Simulation summary

formula, symmetry, theory, remark, result, experiment
NaScGe2O6 pyroxene, -, r²SCAN, -, Sc NQCC (absolute value) 5.87 MHz; max. NQR freq. (Sc) 1.23 MHz; germanium electric field gradient (Vzz) -7.06 ×10²¹ V/m²; (Vxx − Vyy)/Vzz at the Ge site 0.29; Ge NQCC (absolute value) 33.4 MHz; max. NQR freq. (Ge) 5.54 MHz, -
SrAuScSe3, No. 12, r²SCAN, -, strontium electric field gradient (Vzz) 2.79 ×10²¹ V/m²; (Vxx − Vyy)/Vzz at the Sr site 0.02; Sr NQCC (absolute value) 20.6 MHz; max. NQR freq. (Sr) 3.43 MHz; scandium electric field gradient (Vzz) 1.55 ×10²¹ V/m²; (Vxx − Vyy)/Vzz at the Sc site 0.29, -
KAl3Si3O10(OH)2, No. 9, r²SCAN, -, V/N 11.2 Å³/atom, -
Ag2CuTeS4, I-4, r²SCAN, -, mean imaginary part of the interband dielectric function from 800 to 2500 nm 5.3, -
Np2SnCl8, No. 12, r²SCAN+rVV10, -, ΔHf -2.11 eV per atom, -
Li4Ba3As4, Immm, r²SCAN, -, conduction-band effective mass along b 0.20 m_e; a-axis electron effective mass 0.65 m_e, -
Sr2PdPt, P21/m, r²SCAN, -, average QTAIM atomic volume of Sr 20.1 Å3; average QTAIM atomic volume of Pd 31.6 Å3; average QTAIM atomic volume of Pt 34.9 Å3, -
Hf2Ni6Pt, C2/m, r²SCAN, -, average partial charge on hafnium by Bader partitioning 1.72 e; average partial charge on nickel by Bader partitioning -0.37 e; average partial charge on platinum by Bader partitioning -1.23 e, -
Mg2VGa3, No. 63, r²SCAN, -, ρ × λ (worst axis) 46.0 ×10⁻¹⁶ Ω m², -
Cr3NiP4, No. 6, r²SCAN, -, single-crystal elastic constant C11 293 GPa; single-crystal elastic constant C12 38.1 GPa; single-crystal elastic constant C13 76.7 GPa; single-crystal elastic constant C22 153 GPa; single-crystal elastic constant C23 53.3 GPa; single-crystal elastic constant C33 275 GPa, -
RbCdCo2Br8, No. 148, HSE06, -, calculated smallest direct gap 0.22 eV, -
Sr2Mg3ZnSn4, No. 115, r²SCAN, -, DOS at the Fermi level 0.18 per eV per atom, -
KPb2(CO3)2F, No. 194, r²SCAN+rVV10 shifted to the HSE06 gap, -, ordinary refractive index at 589 nm 2.00; refractive index n in the crystallographic c direction at λ = 589 nm 1.78, -
CeSe2Br2, No. 12, r²SCAN+rVV10, -, average QTAIM atomic volume of Ce 18.7 Å3; average QTAIM atomic volume of Se 32.3 Å3; average QTAIM atomic volume of Br 35.3 Å3, -
C14H12N4O2S, No. 2, r²SCAN+rVV10, -, N 2p electron count per atom (filled states) 3.2; normalized first moment of the occupied N 2p projected density of states about the VBM -5.07 eV; S 3p electron count per atom (filled states) 3.7; normalized first moment of the occupied S 3p projected density of states about the VBM -3.13 eV, -
Sr3Mg2Cu2Sb4, P-3m1, HSE06, -, calculated smallest direct gap 1.57 eV; calculated band-gap energy (incl. SOC) 0.59 eV; calculated direct band gap with SOC 1.39 eV, -
MgAg5Zn, No. 123, r²SCAN, "metallic, and in good metals electrons carry most of the heat", bulk-to-shear modulus ratio 4.24; speed of sound (longitudinal) 3.66 km/s; shear wave velocity 1.55 km/s; vm 1.75 km/s; Debye temperature TD 199 K; minimum phonon thermal conductivity 0.55 W/(m K), -
MnNp2N3, Immm, r²SCAN, -, Mn 3d electron count per atom (filled states) 5.3; DOS-weighted average of E − EF over occupied Mn 3d states -3.05 eV; Np 6d electron count per atom (filled states) 1.8; DOS-weighted average of E − EF over occupied Np 6d states -3.66 eV; Np 5f electron count per atom (filled states) 3.9; DOS-weighted average of E − EF over occupied Np 5f states -1.03 eV, -
Ti5Ga2Si, No. 140, r²SCAN, -, Weiss temperature θW 346 K, -
K3NaMn2Cl9, P-3m1, r²SCAN+U+rVV10, -, average partial charge on potassium by Bader partitioning 0.90 e; average partial charge on sodium by Bader partitioning 0.87 e; average partial charge on manganese by Bader partitioning 1.54 e; average partial charge on chlorine by Bader partitioning -0.74 e, -
Ba2CaFeO6, No. 225, r²SCAN+U, -, ε2^inter(3 eV) 7.9; ε2^inter(5 eV) 3.6, -
VAu6In, P4/mmm, r²SCAN, -, maximum local spin magnetic moment μ_spin within a sphere 2.65 Bohr magnetons, -
Al2CO, No. 115, r²SCAN, -, energy above the hull (EAH) 100 meV per atom; atomisation energy per atom 5.82 eV per atom; crystallographic density Dx 3.07 g/cm³, "Al2CO (wurtzite type, P63mc): density 3.09 g/cm³ (X-ray density, x-ray diffraction)"
Ir3PdGe4, No. 6, r²SCAN, -, single-crystal elastic constant C11 351 GPa; single-crystal elastic constant C12 133 GPa; single-crystal elastic constant C13 127 GPa; single-crystal elastic constant C22 210 GPa; single-crystal elastic constant C23 141 GPa; single-crystal elastic constant C33 260 GPa, -